* MoWTe4 (space group P-6m2, no. 187): HSE06 with spin-orbit coupling where it matters, averaged at 300 K mean hole mass in HSE06 0.61 mₑ
* orthorhombic Ca3AsN, carriers: both: HSE06 with spin-orbit coupling where it matters, averaged at 300 K mean hole mass in HSE06 0.47 mₑ
* ZnSrBaN2 (space group P4/mmm, no. 123), carriers: both: HSE06 with spin-orbit coupling where it matters, averaged at 300 K mean hole mass in HSE06 1.00 mₑ
* Ga2InAsP2 (space group Imm2, no. 44), carriers: holes: a calculation of masses (PBEsol's bands fitted to HSE06's, with spin-orbit coupling) mean hole mass in HSE06 0.31 mₑ, hole mass in HSE06, in the lightest direction 0.14 mₑ, hole mass in HSE06, in the heaviest direction 1.77 mₑ, density-of-states mass of the holes in HSE06 0.41 mₑ, assured density-of-states mass of the holes in HSE06 0.41 mₑ, complexity factor of the holes in HSE06 1.5
* MoZnN2 (space group P63mc, no. 186), carriers: both: HSE06 with spin-orbit coupling where it matters, averaged at 300 K mean hole mass in HSE06 0.59 mₑ
* InCuGeSe4 (space group I-4, no. 82), carriers: holes: a calculation of masses (PBEsol's bands fitted to HSE06's, with spin-orbit coupling) mean hole mass in HSE06 0.80 mₑ, hole mass in HSE06, in the lightest direction 0.77 mₑ, hole mass in HSE06, in the heaviest direction 0.82 mₑ, density-of-states mass of the holes in HSE06 0.94 mₑ, assured density-of-states mass of the holes in HSE06 0.94 mₑ, complexity factor of the holes in HSE06 1.3
* WSn2ZnBa4O12 (space group P4/mmm, no. 123), carriers: holes: HSE06 with spin-orbit coupling where it matters, averaged at 300 K mean hole mass in HSE06 0.69 mₑ